compound; symmetry; functional; remark; result
Ge2S2SeTe; P3m1, trigonal; rVV10; -; lowest ω_opt(Γ) (< 0 if imaginary) 22.41 cm⁻¹
Pd2CuGa; P4/mmm; DFT (r2SCAN); without LO-TO splitting; highest Γ-point phonon frequency 225 cm⁻¹